{"formula": "monoclinic Ni5Ir", "sg": "C2/m", "xc": "r2SCAN", "maximum local magnetic moment [Bohr magnetons]": 0.92, "saturation magnetization [T]": 0.84, "absolute DOS spin polarization at EF [%]": 71, "energy by which FM order is favored over the best competing order [meV per magnetic atom]": 55}
{"formula": "aeschynite-type calcium metatantalate", "xc": "HSE06", "calculated Eg (direct) [eV]": 5.15}